Calculated properties

[ωB97X-D3(BJ)] gas-phase reaction between WOF4 and BCl3 yielding the addition product W(BCl2O)ClF4: Hirshfeld charge on W in the product = 0.91 e, Hirshfeld charge on B in the product = 0.24 e